DFT results

crystal; symmetry; system; method; result
hafnium indium gallium carbide Hf4InGaC2; P-6m2; (20-21) surface; GGA-PBEsol; specific surface energy 2.14 J/m^2
bismuth sulfide Bi4S5; I4/m; -; r2SCAN+rVV10; "ρ_calc 6.79 g/cm^3; energy above the convex hull of competing phases 162 meV/atom; cohesive energy 3.10 eV/atom; density of states at the Fermi level 0.48 per eV per atom"